Simulation summary

Compound & Case & Theory & Remark & log10(R_W(110)/R_Si$_{3}$N$_{4}$) for uptake at 150 °C \\
\hline
bare W(110) surface versus an amorphous Si$_{3}$N$_{4}$ surface with 4.3 NH$_{2}$ per nm² and 4.3 NH per nm² & initial uptake of tricarbonyl(cycloheptatriene)molybdenum after the inhibitor trimethoxy(propyl)silane (100 Pa; a layer with a one-molecule gap in each cell wherever it stays), precursor at 10 Pa & transition-state theory on rev-vdW-DF2//r2SCAN+rVV10 (no better than guessing on published processes) & this method missed its lab check on sticking probabilities; first steps on ideal surfaces, not a film's selectivity; one patch of a glass that a learned potential made; the slab has a lower form; this approach missed its lab check on selectivity & 15.4 \\